Calculated properties

- tetragonal copper dialuminide (CuAl$_2$) [#140], (211) surface plane, outer planes as cut: Al/Al/Al/Al at depths of 0.0/0.3/0.4/0.7 Å, axes: 6.0 × 6.0 × 4.9 Å: rev-vdW-DF2 (remark: not checked against measurements) surface energy (at mid-range chemical potentials) 1.17 J m-2, surface energy (Al-poor limit) 1.19 J m-2, surface energy (Al-rich limit) 1.15 J m-2
- c-boron nitride, substitutional In impurity at the B site ($\mathrm{In_{B}}$), neutral: r²SCAN In self-force constant (same in all directions) 41.3 eV/Å²
- bilayer of WSSe (Se-W-S from the bottom) on MoSSe (S-Mo-Se from the bottom) in AbA AbA stacking, sites lettered from the bottom, anions in capitals, strained to a common lattice: rev-vdW-DF2 (remark: not checked against measurements; sensitive to the choice of valence shells) ΔE relative to AbA BcB stacking 66.12 meV per unit cell, interlayer separation measured between the facing planes of atoms 3.801 Å
- lone vanadium atom on a free-standing one-layer 1H-TaS$_2$ membrane with one missing S atom in the top face: rev-vdW-DF2 (remark: the same calculation in r2SCAN+rVV10 missed its lab check; a lower state that displaces an atom of the sheet isn't counted; a site away from the opening is lower) E$_{bind}$ at the most favourable binding site, free-atom reference, positive when bound 4.79 eV, formation energy at the most stable site, referenced to bulk V 0.78 eV, ΔE at the most stable site, relative to an adatom on the defect-free sheet 0.68 eV
- gallium(III) nitride (GaN), substitutional Mn impurity at the Ga site ($\mathrm{Mn_{Ga}}$), charge -1, spin 5/2, about C3v symmetry, nucleus: Mn with 4 N at 2.07 to 2.08 Å, part of the defect and with the most spin: r2SCAN on HSE06 geometries Voronoi spin population of the atom 4.476 electrons
- gas-phase dissociative electron attachment e⁻ + RuCpCl(CO) → RuCl(CO)⁻ + Cp: r2SCAN-D4//ωB97X-D3(BJ) (remark: not checked against measurements) 0 K thermochemical threshold energy 1.44 eV
- pair of neutral Sc and Rh atoms in vacuum, lowest electronic state found, relative to the separate atoms: scalar-relativistic r2SCAN (remark: not checked against measurements) interatomic potential at 0.6 Å 928.7 eV, interatomic potential at 0.7 Å 529.2 eV, interatomic potential at 0.8 Å 299.8 eV, interatomic potential at 0.9 Å 173.9 eV, interatomic potential at 1 Å 102.8 eV, interatomic potential at 1.1 Å 60.57 eV
- α-cristobalite SiO2(101) with 4.9 F per nm², recoil ejection of O from the surface, kick 25° from the outward normal at a random open azimuth to the O atom, which has 2 O-Si bonds to the surface and lies 1.42 Å below the highest atom, 1.63 nm² cell at 0 K: r²SCAN mean length of its O-Si bonds to the surface (before the kick) 1.61 Å, pre-kick Bader charge of the kicked O -1.61 e, average net atomic charge (Bader) per Si atom bonded to it before the recoil is applied 3.24 e
- clean TiN(100) versus NH$_2$/NH-terminated amorphous Si$_3$N$_4$ (4.3 and 4.3 nm⁻², respectively), initial uptake of bis(ethylcyclopentadienyl)ruthenium after the inhibitor benzotriazole (100 Pa; a layer with a one-molecule gap in each cell wherever it stays), precursor at 10 Pa: transition-state theory on optB88-vdW//r2SCAN+rVV10 (no better than guessing on published processes) (remark: r2SCAN+rVV10 missed its lab check on sticking probabilities; first steps on ideal surfaces, not a film's selectivity; one patch of a glass that a learned potential made; the limits are for a further step that takes 1 s or no time; the slab has a lower form; this approach missed its lab check on selectivity; uptake on TiN(100) may be too low) lower bound on log10 of the TiN(100):Si$_3$N$_4$ uptake-rate ratio at 150 °C -37.8, upper limit of lg(R_TiN(100)/R_Si$_3$N$_4$) at T = 150 °C -15.0
- Ir(111)-(2×2) with 0.25 ML of O in fcc sites, I atom (bonded to 3 Ir of the surface; accepting an H bond from O) of reacted HI (split into I (on Ir) and H (on O)), coverage 0.98 per nm²: r2SCAN+rVV10 (remark: other products may be lower) minimum adsorbate–substrate bond length d(I–Ir) 2.70 Å, longest I–Ir(surf) bond length 2.82 Å, d(H···A) of the H-bond accepted from O 2.91 Å, Δz above the uppermost heavy atom of the adsorbate-free surface 1.0 Å
- O-vacancy defect in a-In-Ga-Zn-O of metal composition In:Ga:Zn = 1:2:1 (atomic), 171-atom sample no. 4: HSE (remark: a learned potential made the glass; not checked against measurements; corrected for the glass's own relaxation) long-range migration barrier from the lowest-energy site, charge state +2 1.86 eV
- an isolated pair of neutral Al and Ar atoms, lowest electronic state found, spin-unrestricted: scalar-relativistic r2SCAN expectation value of the total spin-squared operator S² at r = 0.125 Å 0.75, expectation value of the total spin-squared operator S² at r = 0.15 Å 0.75, expectation value of the total spin-squared operator S² at r = 0.2 Å 0.75, expectation value of the total spin-squared operator S² at r = 0.25 Å 0.75, expectation value of the total spin-squared operator S² at r = 0.3 Å 0.75, expectation value of the total spin-squared operator S² at r = 0.35 Å 0.75
- the aqueous reaction CH3C(O)OOH + SiH(SiH3)3 → CH3COOH + SiH(SiH3)2(OSiH3), undissociated molecules at 1 mol/L in pure water, no explicit solvent: PBE0-D3(BJ)/SMD//B3LYP-D4 (remark: checked against only a few measurements) change in Gibbs energy on reaction at 25 °C -452.6 kJ mol⁻¹
- pair of neutral Na and Fe atoms in vacuum, lowest electronic state found, relative to the separate atoms: scalar-relativistic Hartree-Fock (remark: not checked against measurements) interatomic potential at 0.45 Å 789.4 eV, interatomic potential at 0.5 Å 573.4 eV, interatomic potential at 0.6 Å 328.6 eV, interatomic potential at 0.7 Å 205.7 eV, interatomic potential at 0.8 Å 134.8 eV, interatomic potential at 0.9 Å 88.42 eV
- the gas-phase dissociative ionization e⁻ + AlBr3(NHMe2) → AlBr3⁺ + HNMe2 + 2 e⁻: B2GP-PLYP-D3(BJ)//ωB97X-D3(BJ) (remark: not checked against measurements) 0 K thermochemical threshold energy 12.27 eV
- monoclinic Ba$_2$P$_3$Pd [#14], r2SCAN structure, axes a < b < c: HSE (remark: without dispersion, so weakly bound layers or chains may lie too far apart) average Fermi velocity 3.77 ×10⁵ m/s
- orthorhombic palladium monosilicide, averaged over orientations, single crystal with fully diffuse surfaces: RPBE + a Boltzmann size-effect model (remark: not checked against measurements; its bulk resistivity comes from a calculation that missed its lab check) square-wire resistivity at 295 K and 5 nm linewidth 46.2 uOhm cm, square-wire resistivity at 295 K and 10 nm linewidth 31.4 uOhm cm, square-wire resistivity at 295 K and 20 nm linewidth 24.1 uOhm cm, square-wire resistivity at 295 K and 50 nm linewidth 19.9 uOhm cm
- an isolated pair of neutral Na and Pb atoms, lowest electronic state found, relative to the separate atoms: scalar-relativistic PBE0 (remark: not checked against measurements) interatomic potential at 0.25 Å 8606.0 eV, interatomic potential at 0.3 Å 5537.0 eV, interatomic potential at 0.35 Å 3744.1 eV, interatomic potential at 0.4 Å 2627.6 eV, interatomic potential at 0.45 Å 1886.8 eV, interatomic potential at 0.5 Å 1376.5 eV
- zinc-blende SiC (3C, F-43m) with 3.7% In substitution on the Si sublattice (1.8×10²¹ dopants/cm³), periodic array of neutral dopants, at the undoped r2SCAN lattice, no spin-orbit coupling: r²SCAN (remark: not checked against measurements; its carriers are neither clearly free nor bound; the valence band edge is ill-defined) doping-induced valence-band-edge shift ΔE$_v$ for the lowest split component (minority spin) -0.276 eV, VBM spectral weight in the lowest of its split levels (minority spin) 53 %, shift of the second-lowest minority-spin VBM-derived level upon doping 0.469 eV, minority-spin spectral weight of the second-lowest level of the split valence band edge 42 %
- cubic titanium monocarbide, substitutional F impurity at the C site ($\mathrm{F_{C}}$): r²SCAN (remark: not checked against measurements) V$_{rel}$ 2.9 Å3, biaxial strain coefficient of the formation energy, (001) plane, tensile strain positive -73 meV/%, ∂E$_{form}$/∂ε for [100] uniaxial loading with free lateral relaxation, tensile strain positive -29 meV/%
- substitutional Sc_Hf defect at the (010) 180° domain wall of Pca2_1 Hf$_{0.5}$Zr$_{0.5}$O$_2$, with the tetragonal pattern reversed and the polar layers in register, which is locally Pbca, cations ordered in planes that alternate along c, charge -1, defect at (0, 0, 0) of the non-polar parent's cell, one defect per 53 Å² of wall: r2SCAN+rVV10 (remark: not checked against measurements; uncorrected for its images' field, which can attract the wall) defect binding energy at the domain wall, where positive values favor binding 0.019 eV, energy difference between the two domains (absolute value) 0.000 eV
- anatase titania [#141], F at an interstitial site ($\mathrm{F_{i}}$): DD-RSH-CAM (remark: the guest may have taken a host atom's site) F–Ti nearest-neighbour bond length for charge +3 2.05 Å, F–Ti nearest-neighbour bond length for charge +2 2.05 Å, F–Ti nearest-neighbour bond length for charge +1 2.06 Å
- As dangling bond (backed by one As, one Ga and one In) with O in place of the As near the interface of Al2O3 on As-terminated In0.5Ga0.5As(001), 0.9 Å into the In0.5Ga0.5As from interface 1, the upper As-terminated (001) face of In0.5Ga0.5As against Al2O3: HSE (remark: one site in one model) net spin magnetic moment in charge state 0 0.00 Bohr magnetons, shortest interatomic distance from the O atom to a bonded neighbour, As, charge state 0 1.793 Å, intrinsic atomic orbital (IAO) partial charge of O in charge state 0 -0.84 e
- solid Zr(C16H34N2O2)2 (C16H34N2O2 has SMILES CN(CCN(C)CC([O-])C(C)(C)C)CC([O-])C(C)(C)C), molecular crystal, space group P-1, 2 formula units per primitive cell, an ordered model of a disordered crystal: rev-vdW-DF2 (remark: this method missed its lab check on differences between like compounds; this functional's sublimation energies depend on the pseudopotentials) static sublimation energy without vibrational contributions 161.7 kJ mol⁻¹, ΔH$_{sub}$(298 K) estimated as ΔE$_{static}$ − 2RT 156.8 kJ mol⁻¹, rigid-molecule static sublimation energy (in-crystal molecular geometry) 166.2 kJ mol⁻¹, ΔE$_{intra}$ (crystal conformation → relaxed gas-phase conformation) -4.5 kJ mol⁻¹
- Si(OEt)4 adsorbed on bare α-Al2O3(0001), coverage 0.73 per nm², intact: r2SCAN+rVV10 q$_{ads}$ (Bader, net) -0.03 e, vacuum energy level shift on adsorption -1.10 eV
- gas-phase dissociative ionization e⁻ + SiHEt3 → SiEt3 + H⁺ + 2 e⁻: CCSD(T)//ωB97X-D3(BJ) (remark: not checked against measurements) 0 K thermochemical threshold energy 17.60 eV
- parallel-oriented WSe$_2$ bilayer during a lateral shift of its top layer from AbA BcB to AbA CaC stacking, under a vertical pressure of 1 GPa, sites lettered from the bottom, anions in capitals: r2SCAN+rVV10 (remark: this method missed its lab check) shear soliton width (Frenkel-Kontorova model) 3.74 nm
- gaseous SeBr, name: selenium monobromide: B2GP-PLYP-D3(BJ)//ωB97X-D3(BJ) (remark: not checked against measurements) vertical ionization energy 9.10 eV, adiabatic ionization energy (AIE) 9.05 eV, electron affinity at the fixed neutral geometry 2.26 eV, adiabatic electron affinity (AEA) 2.39 eV, vertical detachment energy (VDE) of the anion 2.45 eV
- Si-doped InGaZnO$_4$ (R3m, 11.1% of Ga sites substituted, 1.4×10²¹ cm⁻³), crystal with Ga and Zn in separate layers, periodic array of neutral dopants, at the undoped r2SCAN lattice, no spin-orbit coupling: r²SCAN (remark: not checked against measurements) rigid-band E$_F$ − E$_{CBM}$ of the pure host at equal electron concentration 1.338 eV, electronic density of states at E$_F$ from the undoped band structure, rigidly filled with the same number of conduction electrons 2.1e+21 per eV per cm³
- cubic Cu$_2$HfIn [#225], averaged over orientations, single crystal with fully diffuse surfaces: r2SCAN with spin–orbit coupling + a Boltzmann size-effect model (remark: not checked against measurements; its bulk resistivity comes from a calculation that missed its lab check) film resistivity ρ at t = 5 nm, T = 295 K 25.3 uOhm cm, film resistivity ρ at t = 10 nm, T = 295 K 19.2 uOhm cm, film resistivity ρ at t = 20 nm, T = 295 K 16.0 uOhm cm, film resistivity ρ at t = 50 nm, T = 295 K 14.1 uOhm cm
- amorphous phase of In-Ga-Zn-O with 10:1:1 cation stoichiometry, In atom (neighbours O at 2.08, 2.10, 2.13, 2.14 and 2.42 Å; nearest metal In at 3.16 Å; 3.72 Å from the defect) at interstitial H (charge +1; as a hydroxyl; nearest metals In at 2.6 Å, In at 2.6 Å, In at 3.0 Å, In at 3.1 Å and In at 3.2 Å): r²SCAN (remark: such values missed their lab check, which had only other elements; a learned potential made the glass; includes a lasting rearrangement of the glass) ¹¹⁵In quadrupolar coupling constant C_Q -252 MHz, asymmetry parameter η of the electric field gradient tensor 0.68
- amorphous InGaZnO4 with 6.9 OH per nm², reaction O-H* + HfCl4 → O-HfCl3* + HCl at a full inhibitor layer of butanethiol (bound by BuSH + OH* → C4H9S* + H2O; 5.2 per nm²), less one molecule per cell,, 1.16 nm² cell, gas at 10 Pa: transition-state theory on rev-vdW-DF2//r2SCAN+rVV10 (remark: not checked against measurements; from a constrained structure, not a true saddle; one patch of a glass that a learned potential made; the slab has a lower form; the true top may be higher; with estimated vibrations) Arrhenius activation energy of the reaction from the adsorbed state at 250 °C 0.65 eV, lg(k/s⁻¹) for the reaction starting from the adsorbed state, 250 °C 6.8, decadic logarithm of the reaction probability per incident molecule at 250 °C -5.9